First-principles data

r2SCAN meta-GGA gives Sc2GaAl2N5 in R-3m a calculated electronic band gap of 1.04 eV.
DFT (PBEsol) predicts that Na2InSbI6 in R3, No. 146 (remark: without LO-TO splitting) has a highest Γ-point phonon frequency of 146 cm^-1.
DFT (PBEsol) gives CaAl2O4 in Fd-3m, No. 227 an incompressibility of 170 GPa.
DFT (PBEsol) predicts that ZrAg5Sb in P4/mmm, No. 123 has a ΔE_f of 0.14 eV per atom.
DFT (PBEsol) predicts that AgTl3As2Se2 in P-4m2, No. 115 has a wavenumber of the lowest-lying optical phonon at the Brillouin zone centre (negative if imaginary) of 23.37 cm^-1.
HSE06 hybrid DFT gives Ta5W3 in Cmmm a calculated electronic band gap of 0.00 eV.
mBEEF gives ordered Zn0.5Cd0.5Te in P-4m2, No. 115 a volume per atom of 31.8 Å3/atom.
DFT (PBEsol) predicts that Lu2BiSbO8 in C2, No. 5 has a volume per atom of 12.3 Å3/atom.
CAM-B3LYP predicts that RbScO2 in P63/mmc, No. 194 (+2% uniaxial deformation along [1-100]) has a wavenumber of the lowest-lying optical phonon at the Brillouin zone centre (negative if imaginary) of 67.57 cm^-1.
rVV10 gives TaV5Rh2 in P-4m2, No. 115 a D(E) averaged from about 0.2 eV below to about 0.2 eV above E_F of 0.880 states/eV per atom.
SOGGA11 predicts that SrTa2Si2C in P4/mmm, No. 123 (using the SrMo2Si2C cell parameters) has a D(E) averaged from about 0.2 eV below to about 0.2 eV above E_F of 0.410 states/eV per atom.
r2SCAN meta-GGA gives NbMoV4 in I-4m2, No. 119 a D_calc of 7.434 g/cm3, an average distance from each atom to its closest neighbor of 2.637 Å, an average bond length from Nb to its 16 closest atoms of 2.956 Å and an average bond length from Mo to its 16 closest atoms of 2.956 Å.
DFT-LDA gives Zn2Si2PAs3 in C2 (+2% biaxial strain in the (001) plane) an energy relative to the unstrained structure of 7.584 meV per atom and an avg. in-plane stress (+ = tension) of 3.048 GPa.
DD-RSH-CAM gives ZrSi3C4 in P-4m2, No. 115 a calculated electronic band gap of 1.39 eV.
DFT (PBEsol) gives MgZn5CdO7 in Cm, No. 8 a CBM effective mass of 0.14 m0.
SevenNet-l3i5 (machine-learned potential) predicts that Ta3Ni in Pm-3n, No. 223 has a wavenumber of the lowest-lying optical phonon at the Brillouin zone centre (negative if imaginary) of 76.71 cm^-1.
HSE12s predicts that VPd2 in Immm, No. 71 (-1.6% uniaxial deformation along [001]) has a D(E) averaged from about 0.2 eV below to about 0.2 eV above E_F of 0.606 states/eV per atom, a ⟨v_F⟩ of 5.541 10⁵ m/s, an energy relative to the unstrained structure of 1.300 meV per atom and an applied uniaxial stress (σ > 0 for tension) of -2.275 GPa.
r2SCAN-L gives Pt2CuAl3 in P-3m1 a D(E) averaged from about 0.2 eV below to about 0.2 eV above E_F of 0.230 states/eV per atom.
r2SCAN meta-GGA predicts that HfSnS2Te2 in P3m1, No. 156 has a D(E) averaged from about 0.2 eV below to about 0.2 eV above E_F of 0.176 states/eV per atom.
DFT-LDA predicts that WMoIrPt in Pmmm has a ΔE_f of -0.31 eV per atom.
PBEsol+D3(BJ) predicts that InGaAl4Sb6 in P3m1 has a calculated E_g (direct) of 0.201 eV.
HISS predicts that CuHg2GaS4 in I-4, No. 82 has a CBM effective mass of 0.15 m0.
optB88-vdW predicts that tetradymite-type Sb2SeTe2 in R-3m, No. 166 (under +6.75% shear between [1-100] and [0001]) has a wavenumber of the lowest-lying optical phonon at the Brillouin zone centre (negative if imaginary) of 41.18 cm^-1.
PET-OMat-S (machine-learned potential) predicts that CaMgZn2Al in I-4m2, No. 119 (remark: without LO-TO splitting) has a highest Γ-point phonon frequency of 266 cm^-1.